{"formula": "gas-phase ion-pair dissociation e⁻ + HfF3(NH3) → HfF2(NH3)⁺ + F⁻ + e⁻", "xc": "B2GP-PLYP-D3(BJ)//ωB97X-D3(BJ)", "remark": "not checked against measurements", "thermochemical threshold E_th(0 K) [eV]": 9.30}
{"formula": "a-In–Ga–Zn–O with cation ratio In:Ga:Zn = 1:4:1", "case": "O atom (bonded to 1 In and 3 Ga; 2.82 Å from the defect) at interstitial H (charge -1; as H on metal; nearest metals Ga at 1.6 Å, Ga at 2.2 Å, Ga at 3.2 Å, Ga at 3.3 Å and In at 3.4 Å)", "xc": "LAK on r²SCAN geometries", "remark": "such values missed their lab check; a learned potential made the glass; usually not the lowest form at this charge; includes a lasting rearrangement of the glass", "NQCC C_Q for ¹⁷O [MHz]": 3.64}